## gallium(II) telluride, two-dimensional (2D) nanosheet
PBE+D3 results
electron affinity χ: 3.40 eV

## arsenic(III) oxide, two-dimensional (2D) nanosheet
PBEsol+D3 results
electron affinity χ: 1.93 eV

## BiScSeTe₂, two-dimensional (2D) nanosheet, uniaxial ε = +4.8% along the shortest lattice translation
PBE results
electron affinity χ: 4.74 eV

## molybdenum disulphide, two-dimensional (2D) nanosheet
HSE06 results
electron affinity χ: 3.96 eV

## WMoS₂Se₂, two-dimensional (2D) nanosheet, uniaxial ε = +1.6% along the shortest lattice translation
r2SCAN results
electron affinity χ: 4.20 eV

## W2Se3S, sheet, +1% biaxial strain in its plane
PBEsol results
remark: doubtful
electron affinity χ: 3.87 eV

## BiSbSeTe₂, two-dimensional (2D) nanosheet, +1.6% in-plane uniaxial strain perpendicular to the shortest lattice vector
PBE results
remark: doubtful
electron affinity χ: 4.67 eV

## GeSb₂Se₄, two-dimensional (2D) nanosheet
rev-vdW-DF2 results
remark: doubtful
electron affinity χ: 4.97 eV